DFT results

crystal & space group & theory & theoretical electronic band gap [eV] & measured \\
\hline
ScSbO4 & P2/c & GW (G0W0@r2SCAN) & 5.26 & - \\
Ta2PSe2 & P-3m1 & optB86b-vdW & 0.00 & - \\
A-site-ordered perovskite calcium copper titanium oxide & - & r2SCAN+U & 1.30 & band gap 1.27 eV (indirect) \\
RuTi2C & P4/mmm & r²SCAN & 0.00 & - \\